| formula | case | functional | remark | energy of the molecule beside the bond before it reacts (relative to the free gas and the empty glass) [eV] |
|---|---|---|---|---|
| organosilicate glass (SiCOH) with CH3/Si = 1 (Si22C22O33H66 model) | reaction Si-CH3 + H2S → Si-SH + CH4 of one molecule with one Si-CH3 bond, one representative site, d(Si–C) = 1.85 Å, attacked Si bound to 3 O + 1 C, leaving C to 3 H + 1 Si, ∠Si–C–X = 110°, 111°, 112° | rev-vdW-DF2 on r²SCAN+rVV10 geometries | not checked against measurements; the glass is a bond-switching model | -0.39 |
| As2Se3 in the amorphous state | reaction As-As + HF → As-F + H-As of one molecule with one As-As bond, d(As–As) = 2.55 Å, site selected for a low-lying TS, attacked As (2 Se + 1 As), leaving As (2 Se + 1 As, at 101° and 103° to the bond) | r²SCAN on r²SCAN+rVV10 geometries | not checked against measurements; a learned potential made the glass | -0.34 |